Calculated properties

r2SCAN meta-GGA gives Ni6LaAs4 in No. 187 a states at the Fermi level of 0.46 per eV per atom.
r2SCAN meta-GGA gives K6ZnF12 in R-3 a states at the Fermi level of 0.57 per eV per atom.
r2SCAN meta-GGA predicts that Cu2Fe2Sr3As4 in No. 13 has a states at the Fermi level of 0.17 per eV per atom.
r²SCAN+rVV10 gives CuAsBr in R-3m a states at the Fermi level of 0.033 per eV per atom.
r2SCAN meta-GGA gives CuGe3As4 in No. 31 a states at the Fermi level of 0.17 per eV per atom.
r2SCAN meta-GGA gives Fe4ScB2 in No. 65 a states at the Fermi level of 0.50 per eV per atom.
r2SCAN meta-GGA predicts that Y5RuRh2 in Pbam has a states at the Fermi level of 0.59 per eV per atom.
r2SCAN meta-GGA gives Ir3RuNb4 in No. 47 a states at the Fermi level of 0.83 per eV per atom.
r2SCAN meta-GGA gives ordered Hf0.8Ti0.2C in No. 87 a states at the Fermi level of 0.12 per eV per atom.
r2SCAN meta-GGA predicts that NdIr3 in R-3m has a states at the Fermi level of 0.84 per eV per atom.
r2SCAN meta-GGA gives NbMnCo4 in F-43m a states at the Fermi level of 0.86 per eV per atom.
r2SCAN meta-GGA predicts that ZnNi4La2Ge3 in No. 115 has a states at the Fermi level of 0.60 per eV per atom.
r2SCAN meta-GGA predicts that Pt8Rh2Hf in No. 12 has a states at the Fermi level of 1.04 per eV per atom.
r2SCAN meta-GGA predicts that Zr2Ga2Al in C2/m has a states at the Fermi level of 0.41 per eV per atom.
r2SCAN meta-GGA gives In3Zn11 in No. 71 a states at the Fermi level of 0.33 per eV per atom.
r2SCAN meta-GGA gives Hf3InB in Pm-3m a states at the Fermi level of 0.46 per eV per atom.